LDA predicts that A15 V3Sb (space group Pm-3n) (remark: doubtful: the average over energy may be far from the value at the Fermi level itself, and can even change the other way) has a mean density of states in a window of roughly ±0.2 eV centred on EF of 0.673 states/eV per atom.

PBEsol+SOC predicts that NbCoGa₂ (space group P4/mmm, No. 123) has a mean density of states in a window of roughly ±0.2 eV centred on EF of 0.492 states/eV per atom, a maximum local spin moment of 0.405 μB and a maximum on-site orbital magnetic moment (absolute value) of 0.020 μB.

PET-OMAD-S (machine-learned potential) predicts that Sr₆Te₂S₃Se (space group C2, No. 5) has a formation energy from the elements of -1.99 eV atom⁻¹.

HSE gives W₂TiSi₂C₅ (space group R3m, No. 160) (+1% uniaxial strain parallel to [0001]) a mean atomic volume of 11.8 Å^3/atom.

r²SCAN gives PdAlO₂ (space group R3̄m, No. 166) an a-axis lattice constant of 2.830 Å, a c of 17.93 Å, a calculated density of 6.627 g/cm3 and an average nearest-neighbor distance of 1.928 Å.

PET-OMat-S (machine-learned potential) predicts that RbPt₂Se₃ (space group R3̄m, No. 166) has a mean κ_lat (T = 300 K) of 1.635 W/(m·K), a lattice thermal conductivity perpendicular to the c axis at 300 K of 2.290 W/(m·K), a c-axis κ_lat at 300 K of 0.326 W/(m·K) and an average κL at 300 K (isotopically pure) of 1.695 W/(m·K).

GGA-PBEsol predicts that YHfN (space group P-6m2) has a c33 of 223.5 GPa, a c44 of 53.46 GPa, a Poisson's ratio (Voigt–Reuss–Hill average) of 0.239, an isotropic aggregate VP of 4.949 km s⁻¹, a transverse wave speed cT in a polycrystalline solid of 2.897 km s⁻¹ and a Debye temperature (elastic) of 371.4 K.

PET-OMat-S (machine-learned potential) predicts that ordered Ta₀.₅Nb₀.₅P (space group Pmm2, No. 25) (biaxial ε∥ = +0.75%, (010) plane) has a mean atomic volume of 16.2 Å^3/atom.